Calculated properties

r²SCAN+rVV10 run on glassy WO3, reaction W-O + H2 → W-H + H-O of one molecule with one W-O bond, at one 1.7 Å bond picked for a low product, with the attacked W bonded to 4 O, and the leaving O to 1 W, with the molecule beside it, before it reacts (remark: a learned potential made the glass; its cells are open ones, with large voids) finished: d(W–O) between the attacked and leaving atoms = 1.70 angstrom, d(W–H) between the attacked atom and the attacking atom from the molecule = 2.64 angstrom, distance between the molecule's attacking and transferred hydrogen atoms = 0.75 angstrom, distance d(O–H) between the leaving and transferred atoms = 2.67 angstrom
r²SCAN with half a core hole run on amorphous Ga-Zn-O with Ga:Zn = 5:1, O atom (neighbours Ga at 1.87 Å (which has 4 O), Ga at 1.89 Å (4 O), Ga at 2.03 Å (5 O), Zn at 2.49 Å (5 O)), defect-free, quenched sample 8, 1 eV broadening, energy scale calibrated to ZnO's measured peak (remark: such values missed their lab check; a learned potential made the glass) finished: E_onset (O K-edge, σ = 0.25 Mb) = 532.73 eV, O K-edge XAS centroid (528–548 eV) = 539.32 eV, O K-edge XAS peak position (1st of 3 peaks) = 534.8 eV, O K-edge photoabsorption peak location (no. 2 of 3) = 539.7 eV, position of the 3rd of 3 oxygen K-edge X-ray absorption peaks = 546.5 eV
r²SCAN+rVV10 run on clean InN(0001)-2×2 with In adatoms, reaction B(C2H5)3(g) → B(C2H5)2* + C2H5* (dissociative adsorption; B(C2H5)2 goes to the In adatom and C2H5 to the In rest atom) at an adatom and the nearest rest atom (bare In and bare In), 1.30 nm² cell finished: Bader atomic charge Q(B) of the reacting atom in the transition-state structure = 1.46 e, Bader atomic charge Q(C) of the reacting atom in the transition-state structure = -0.51 e
rev-vdW-DF2//r²SCAN+rVV10 run on α-cristobalite SiO2(101) with 4.9 single silanols per nm², reaction O-Si(SiCl3)Cl2* + OH → O-Si(SiCl3)Cl(OH)* + Cl (ligand's substitution by a radical; following O-H* + Si2Cl6 → O-Si(SiCl3)Cl2* + HCl; the grafted Si is bonded to one O of the surface; SiCl3 = trichlorosilyl), 1.63 nm² cell (remark: not checked against measurements) finished: ΔE_ads of the pre-reaction complex (negative when bound) = -0.37 eV, reaction energy from separated reactants to separated products = -0.84 eV, E_rxn at the preferred site among those considered (non-interacting reactants to non-interacting products) = -1.05 eV, E(adsorbed products before desorption) − E(separated reactants) = -1.22 eV, energy cost of releasing the product molecule from the surface into the gas phase = 0.38 eV
GGA-PBEsol run on clean Si(001)-2×1, band of the bend of SiH bonded to C and two Si (mixed with the antisymmetric Si-C stretch of C bonded to four Si; skeletal bend at C bonded to four Si; the lower in wavenumber of 2 such; one mode per cell) at the reacting site after the step SiH2Cl2(g) → SiHCl2* + H* (at the two atoms of one dimer (bare Si and bare C)), 2.4 nm² cell (remark: not checked against measurements; the product may have lower forms; less sure, as it couples to atoms that were held; rough, from few k-points) finished: integrated IR absorption intensity per cell, summed over both in-plane polarisations = 73 km/mol
RPBE//rev-vdW-DF2 run on dissociation of adsorbed CH3CH(CH3)OH into adsorbed CH3C(CH3)OH and H on Mo(110) with 2.3 preadsorbed Cp ligands per nm², 1.75 nm² cell (remark: the clean surface's cell may differ in width) finished: coverage-induced shift of the transition-state energy from its clean-surface value, both relative to the gas phase = 0.72 eV
r²SCAN-D4//ωB97X-D3(BJ) run on SiF4 + SiH(CH3)3 → SiHF3 + SiF(CH3)3 (gas-phase ligand exchange) (remark: not checked against measurements) finished: heat of reaction ΔH at 298 K = -9.3 kJ/mol
ωB97X-D3(BJ) run on the reactant complex of the gas-phase protolysis YCl3 + (CH3)2NNH2 → Y(CH3N(CH3)NH)Cl2 + HCl, singlet finished: entropy with respect to the infinitely separated reactants (298 K, 1 bar) = -165.4 J/(mol K), Hirshfeld charge of the first reactant fragment = -0.44 e
binary-encounter-Bethe (BEB) theory on Hartree-Fock orbitals with an ωB97M-V threshold run on gaseous AlOF2, name: difluorooxoaluminium (remark: this method missed its lab check) finished: maximum total EI cross section = 5.11 Å²
r²SCAN run on polar orthorhombic Hf0.5Zr0.5O2 (space group 29) with cation-site Zn at 3.12% and compensating O vacancies on 1.56% of the O sublattice, (001) film at -2% biaxial strain, one quasi-random Zr16Hf15ZnO63 cell, uniform polarization reversal with the polar and spacer layers swapping roles (remark: the same calculation in r2SCAN+rVV10 missed its lab check; real films switch at far lower fields) finished: intrinsic coercive field for forward switching, from the steepest slope of the energy path = 12.6 MV/cm, Ec (intrinsic, max. path slope, backward) = 10.5 MV/cm
a mean-field microkinetic model on r²SCAN+rVV10//rev-vdW-DF2 (worse than guessing on published processes) run on thermal ALD of Ru on Ru(0001) from Ru(Me-amd)2(CO)2, then O2, then H2, doses: 10 Pa for 2 s then 100 Pa for 10 s then 100 Pa for 10 s, with 5 s purges, Me-amd: N,N'-dimethylacetamidinate (remark: this model missed its lab check; the precursor already loosens a ligand as it lands; the model has no sink for the precursor's carbon, so any that stays limits growth; no growth of Ru; that may be false, as this functional puts deposition too far uphill) finished: net Ru loading per cycle at T = 200 °C = 0.019 atoms/nm²
r²SCAN+rVV10 run on As substitutional at the Se site of freestanding single-layer GaSe finished: charge state with the lowest formation energy at midgap EF = -1 e
HSE06 ΔSCF on r²SCAN+rVV10 geometries run on pristine (0001) facet of α-phase Al2O3, Cl atom (bonded to Al of the surface) of the adsorbed product of the step BCl3 → BCl2* + Cl*, coverage 0.73 per nm² (remark: not checked against measurements; the product may have lower forms) finished: EB(Cl 2p3/2) − EB(Cl 2p3/2, Cl bonded to B in BCl3 gas) = -3.71 eV
r²SCAN+rVV10 run on a shorted capacitor of polar (Pca21) Hf0.5Zr0.5O2 (111) between Pt(111) electrodes, 6 cation planes thick, ordered alloy, fcc Pt strained to fit the film, abrupt single-domain model, polarization counted from cubic fluorite, with Ta in place of all the outermost cations and 1/2 O added for each outermost cation at its top interface (remark: not checked against measurements; an electrode reconstructed) finished: interface-averaged electron Schottky barrier in the up-polarized state minus that in the down-polarized state = 0.07 eV, energy per unit area for upward polarization relative to downward = 0.02 J m⁻², bias VTE on the top electrode for degenerate ±P states (linear approximation) = -0.04 V
LAK on r²SCAN geometries run on amorphous In-Ga-O with In:Ga = 2:1, O atom (bonded to 2 In and 1 Ga; 2.80 Å from the defect) at an O vacancy holding two H (charge 0; as two H on metals; the missing O was bonded to 2 In and 1 Ga; nearest metals Ga at 1.9 Å, In at 2.0 Å, In at 2.1 Å, In at 3.4 Å and In at 3.8 Å) (remark: such values missed their lab check; a learned potential made the glass; the structure isn't a minimum in HSE06; includes a lasting rearrangement of the glass) finished: ¹⁷O quadrupolar coupling constant C_Q = 4.61 MHz
DD-PBE0 on HSE06 geometries run on c-boron nitride, O-vacancy pair (O_N–V_B), charge 0, spin 1, about C3v symmetry, nucleus: B with 4 N at 1.52 to 1.58 Å, 1.52 Å from the atom with the most spin, mean of 6 alike finished: isotropic hyperfine parameter a for ¹¹B = -7.05 MHz, ¹¹B anisotropic hyperfine constant b (A∥ = a + 2b) = 1.42 MHz, boron-11 quadrupole coupling constant (QCC) = -0.43 MHz, local spin population from Voronoi analysis = -0.002 electrons
LAK with a full core hole on r²SCAN geometries run on InGaZnO4 (amorphous, low density, 5.53 g/cm³), O atom (neighbours Zn at 1.96 Å (which has 4 O), Zn at 1.98 Å (4 O), In at 2.06 Å (5 O)), defect-free, quenched sample 5, 1 eV broadening, energy scale calibrated to ZnO's measured peak (remark: not checked against measurements; a learned potential made the glass) finished: O K-edge XAS peak cross-section (1st of 2 peaks) = 0.78 Mb, maximum cross-section σ_max of O K-edge absorption peak 2 of 2 = 0.61 Mb
HSE run on m-hafnium(IV) oxide, Mg-Ti pair (Mg_Hf–Ti_Hf), charge -1, spin 1/2, about C1 symmetry, nucleus: Ti with 7 O at 1.78 to 2.40 Å, part of the defect, 4.2 Å from the atom with the most spin (remark: transition-metal guests' couplings missed their lab check; this charge is never the stable one) finished: principal value of A(⁴⁷Ti) with the smallest magnitude = 0.00 MHz, ⁴⁷Ti hyperfine matrix eigenvalue with the second-largest absolute value = 0.02 MHz, principal titanium-47 hyperfine parameter of greatest magnitude = -0.13 MHz, core correction A1c to the isotropic ⁴⁷Ti HFCC = -0.03 MHz
ωB97X-D3(BJ) run on transition state of the gas-phase abstraction Co(Me-amd)2 + H → Co(CH3NC(CH2)NCH3)(Me-amd) + H2, quintet path; Me-amd: N,N'-dimethylacetamidinate finished: imaginary frequency magnitude = 1477 cm⁻¹, Hirshfeld charge of the first reactant fragment = 0.01 e, Nα − Nβ on the first reactant fragment = 3.58
HSE run on cubic gallium monoarsenide, As-vacancy pair (As_Ga–V_Ga), charge 0, spin 1/2, about C1 symmetry, nucleus: As with 3 Ga at 2.41 to 2.45 Å, 3.67 Å from the atom with the most spin (remark: probably depends on the cell's size) finished: quadrupole coupling constant e²qQ/h of ⁷⁵As = -49.6 MHz, quadrupole asymmetry parameter = 0.14, local spin population from Voronoi analysis = 0.049 electrons, PAW-sphere s spin population of the atom = 0.005 electrons, net p-electron spin within the atom's projector augmented-wave sphere = 0.024 electrons, integrated d spin density inside the atomic PAW sphere = 0.001 electrons
ωB97M-V//ωB97X-D3(BJ) run on product adduct in the gas-phase ligand-exchange reaction of WH3Br2 with AlH3 to give WH4Br and AlH2Br, doublet (remark: not checked against measurements; strong spin-orbit coupling is left out) finished: relative enthalpy at 298 K (vs. separated reactants) = -190.1 kJ/mol
r²SCAN run on α-Ga2O3:Hf (R-3c) with Hf_Ga on 6.25% of Ga sites, 2.6×10²¹ cm⁻³, periodic array of neutral dopants, at the undoped r2SCAN lattice, no spin-orbit coupling (remark: not checked against measurements) finished: EF − EC (undoped host with the same number of electrons in jellium) = 1.813 eV
r²SCAN ΔSCF on HSE06 geometries run on amorphous Al2O3 film on amorphous In3GaZn2O8, O atom (bonded to 1 H at 1.00 Å, 1 Zn at 2.00 Å and 2 In at 2.12 to 2.49 Å; bonded to the added H; 6.6 Å into the amorphous In3GaZn2O8 from the other interface) at W on In's site with added H (charge +3; spin moment 1 μB; 7.0 Å into the amorphous In3GaZn2O8 from the interface) in a stack (remark: atoms' shifts narrowly missed their lab check; one small model of the interface; the mean of any spin-split line; includes a wider rearrangement of the stack) finished: O 1s core-electron binding energy shift (ΔCEBE), zeroed at the interior average of the amorphous In3GaZn2O8 film without the defect = 2.20 eV
rev-vdW-DF2 run on uncovered GaN(10-10), band of the antisymmetric Ga-N stretch of N bonded to three Ga and Hf (the 2nd highest in wavenumber of 3 such; 2 modes per cell) at the reacting site after the step Hf(NMe2)4 → Hf(NMe2)3* + NMe2*, 1.0 nm² cell (remark: not checked against measurements; the product may have lower forms) finished: infrared intensity per cell for polarization perpendicular to the surface = 7.7 km/mol